Calculated properties

| Formula | Space group | Functional | Result |
|---|---|---|---|
| MgZnGa4 | P-1 | DFT (r2SCAN) | worst-axis ρ_0λ 23.9 ×10⁻¹⁶ Ω m² |
| orthorhombic BaSr2Ga2Sn2 | Immm, No. 71 | DFT (r2SCAN) | worst-axis ρ_0λ 237 ×10⁻¹⁶ Ω m² |
| orthorhombic Ba3Al2 | Cmmm, No. 65 | DFT (r2SCAN) | worst-axis ρ_0λ 45.9 ×10⁻¹⁶ Ω m² |
| trigonal Ra3EuTa2O9 | P-3m1, No. 164 | DFT (r2SCAN) | worst-axis ρ_0λ 347 ×10⁻¹⁶ Ω m²; current spin polarization 100 % |
| orthorhombic Ba8MgIn2 | Immm, No. 71 | DFT (r2SCAN) | worst-axis ρ_0λ 74.3 ×10⁻¹⁶ Ω m²; current spin polarization 33 % |
| monoclinic Sc6Zn3Ga | P21/m, No. 11 | DFT (r2SCAN) | worst-axis ρ_0λ 36.4 ×10⁻¹⁶ Ω m² |
| monoclinic Bi2CoRhO6 | P21/c, No. 14 | r2SCAN+U | worst-axis ρ_0λ 96.4 ×10⁻¹⁶ Ω m²; current spin polarization 98 % |
| trigonal La2PdPt3Al2 | P3m1, No. 156 | DFT (r2SCAN) | worst-axis ρ_0λ 20.6 ×10⁻¹⁶ Ω m² |
| Mg6Pd5Pt | Cmmm | DFT (r2SCAN) | worst-axis ρ_0λ 18.3 ×10⁻¹⁶ Ω m² |
| trigonal YbMn2Sb2 | P-3m1, No. 164 | r2SCAN+rVV10 | worst-axis ρ_0λ 490 ×10⁻¹⁶ Ω m² |
| monoclinic Fe3Co2Ir4 | C2/m, No. 12 | DFT (r2SCAN) | worst-axis ρ_0λ 23.8 ×10⁻¹⁶ Ω m² |
| monoclinic Tl3CuTe2Se6 | C2/m, No. 12 | r2SCAN+rVV10 | worst-axis ρ_0λ 331 ×10⁻¹⁶ Ω m² |